Simulation summary

At the HSE06 level, orthorhombic Al₂Ga₂As₃Sb in #42 shows a formation energy from the elements of -0.46 eV per atom. According to RPA@r²SCAN, NbSe2H in R3m has a formation energy from the elements of -0.82 eV per atom. According to rVV10, triclinic SnSi₂P₃ in #1 (remark: doubtful: it relaxed to a cell whose proportions differ from the given one's by over 8%) has a formation energy from the elements of -0.06 eV per atom. According to HSE06, monoclinic Al₅Pt in #12 (remark: doubtful: it includes the strain energy of another functional's geometry) has a formation energy from the elements of -0.37 eV per atom. At the HSE06 level, orthorhombic PtIrNiV in #47 (remark: doubtful) shows a formation energy from the elements of -0.53 eV per atom. At the LDA level, monoclinic Ti₄PbO₉ in #5 (remark: doubtful: it includes the strain energy of another functional's geometry) shows a formation energy from the elements of -3.08 eV per atom. At the RPA@r²SCAN level, B2Al2N3As in Cmm2 shows a formation energy from the elements of -0.38 eV per atom. According to WC, tetragonal Sn₂Ag₂Sr in #139 (remark: doubtful: it includes the strain energy of another functional's geometry) has a formation energy from the elements of -0.40 eV per atom. According to r²SCAN+rVV10, hexagonal Al₃CoNb₃Ge₂ in #189 has a formation energy from the elements of -0.41 eV per atom. At the LAK level, monoclinic AuCs₄HCl₂ in #10 (remark: doubtful: it includes the strain energy of another functional's geometry) shows a formation energy from the elements of -1.37 eV per atom. At the PET-OMat-S (machine-learned potential) level, rhombohedral Cu₂Pt₆CaSr₃ in #160 shows a formation energy from the elements of -0.74 eV per atom. At the PBEsol level, NbRu2Cu in P4/mmm shows a formation energy from the elements of -0.08 eV per atom. At the r2SCAN level, monoclinic Sn₅GeSi₃C in #8 shows a formation energy from the elements of 0.33 eV per atom. At the PET-MAD-S 1.6 (machine-learned potential) level, monoclinic MgAg₂GeSeTe₃ in #8 shows a formation energy from the elements of -0.38 eV per atom. According to OFR2, monoclinic BaNaBO₃ in #12 has a formation energy from the elements of -2.58 eV per atom. According to HSE06, trigonal NbTa₄MoC₆ in #156 (remark: doubtful: it includes the strain energy of another functional's geometry) has a formation energy from the elements of -0.58 eV per atom.